Q: What does HISS give for a regular Hf atom (as a self-trapping site) near the interface of amorphous HfO2 on amorphous SiO2 (1.7 Å into the amorphous HfO2 from interface 1, at a site bonded to 6 O, Fermi level at the VBM of amorphous HfO2) (remark: one site in one model; not checked against measurements)?
A: The formation energy for charge 0 with the neutral as-built site as zero is 0.00 eV, the formation energy for charge -1 with the neutral as-built site as zero is 5.77 eV and the formation energy for charge -2 with the neutral as-built site as zero is 12.07 eV.

Task: estimate the HSE06 result for a regular Si-Si bond near the interface of Si4O5N2 on Si(001) (0.1 Å into the amorphous Si4O5N2 from interface 2, at a site bonded to 1 N + 3 Si, Fermi level at the VBM of Si) (remark: one site in one model; a lower state of another sort isn't counted; not checked against measurements).
Answer: formation energy for charge 0 with the neutral as-built site as zero 0.00 eV

Q: What does HISS give for a regular Si-Si bond near the interface of SiO2 on Si0.5Ge0.5(001) strained to Si (1.6 Å into the Si0.5Ge0.5 from interface 1, at a site bonded to 1 Ge + 1 O + 2 Si, Fermi level at the VBM of Si0.5Ge0.5) (remark: one site in one model; not checked against measurements)?
A: The formation energy for charge +1 with the neutral as-built site as zero is 1.30 eV and the formation energy for charge 0 with the neutral as-built site as zero is 0.00 eV.

Task: estimate the HISS result for a normally bonded Si-Si pair close to the interface in SiO2-on-Si(001) model 2 (0.7 Å into the Si from interface 1, at a site bonded to 1 O + 3 Si, Fermi level at the VBM of Si) (remark: one site in one model; not checked against measurements).
Answer: formation energy for charge 0 with the neutral as-built site as zero 0.00 eV

Task: estimate the HSE06 result for a regular As-As bond near the interface of Al2O3 on As-terminated In0.5Ga0.5As(001) (1.2 Å into the In0.5Ga0.5As from interface 2, the lower As-terminated (001) face of In0.5Ga0.5As against Al2O3, at a site bonded to 1 Al + 1 As + 1 Ga + 1 In, Fermi level at the VBM of In0.5Ga0.5As) (remark: one site in one model; a lower state of another sort isn't counted; not checked against measurements).
Answer: formation energy for charge 0 with the neutral as-built site as zero 0.00 eV